Computed values

compound  symmetry  system  functional  remark  result
ScAg2F5  Immm  at a pressure of 3 GPa  PET-OMAD-S (machine-learned potential)  -  volume per atom 13.5 Å³/atom
IrLa2Ca  R3m  at a pressure of 4 GPa  r2SCAN  -  lowest zone-centre optic mode frequency (negative when imaginary) 62.89 cm⁻¹
Ag2CaPbBr6  R3  -  LC-ωPBE+SOC  doubtful: the step to a band edge, which was taken from another method's bands, may not hold here  calculated lowest direct band-gap energy E_dir 8.077 eV
SrCa3O4  Pm-3m  +3% biaxial strain in the (001) plane, other dimensions held  r2SCAN  -  calculated lowest direct band-gap energy E_dir 3.786 eV